Simulation summary

LDA gives monoclinic BrTeTl3 (C2/m, no. 12) (+3% (100) biaxial strain) a calculated direct band gap of 0.477 eV.
CAM-B3LYP gives orthorhombic GaSe2Tl (Pmn2_1, no. 31) a calculated bandgap of 2.9 eV. When GaSe2Tl (monoclinic, C2/c) is measured, the band gap is 1.95 eV (indirect).
r2SCAN gives rhombohedral NaS2Zr (R-3m, no. 166) a basal-plane ρλ of 12.60 10⁻¹⁶ Ω m² and a ρλ along the c-axis of 165.2 10⁻¹⁶ Ω m².
r2SCAN predicts that rhombohedral Hg4MgS3Te2 (R3m, no. 160) has a calculated bandgap of 0.0 eV.
TM gives trigonal Au9Nb2Ti (P-3m1, no. 164) (remark: doubtful: it includes the strain energy of another functional's geometry) an E_form of 0.2 eV atom⁻¹.
PBEsol+SOC gives cubic Fe2InMn (Fm-3m, no. 225) (remark: not the ground state) a total magnetic moment per atom of 1.9 μ_B/atom.
CHGNet 0.3.0 (machine-learned potential) gives cubic perovskite CsCaBr3 (Pm-3m) (+1% uniaxial strain along [001]) an energy difference ΔE with respect to the unstrained lattice of 0.355 meV per atom and a uniaxial stress (tension positive) of 0.282 GPa.
PBEsol gives LiTa2NbO8 (C2) (remark: doubtful: the cell isn't fully relaxed) a mean atomic volume of 11 A^3/atom.